| formula | case | theory | remark | result |
|---|---|---|---|---|
| α-cristobalite SiO2(101) surface with a single-silanol density of 4.9 nm⁻² | reaction O-H* + Ta(NMe2)5 → O-Ta(NMe2)4* + HNMe2 (first ligand exchange), 1.63 nm² cell | r2SCAN+rVV10 | this method missed its lab check on barriers; a lower path may exist; the saddle may be that of another motion | activation barrier (from an intermediate) 0.17 eV; transition-state energy (relative to the separated reactants) -0.86 eV; reverse barrier (from the adsorbed products) 1.08 eV; overall barrier (largest rise from any state to a later one, desorption included) 0.76 eV |
| Si(100)-(2×1) slab fully H-capped at the dimers, one H per dimer atom | etch step (*Si)2(*SiH)SiF + HF(g) + H2O(g) → (*Si)(*SiH)SiF2 + *SiH + H2O(g) (HF breaking the Si-Si back bond, with H2O as the proton's relay), 1.18 nm² cell | ωB97M-V//r2SCAN+rVV10 | r2SCAN+rVV10 missed its lab check on barriers; a higher saddle may lie on the way; the saddle covers only a later part of the step | activation barrier (from the adsorbed state) 1.44 eV; transition-state energy (relative to the separated reactants) 0.57 eV |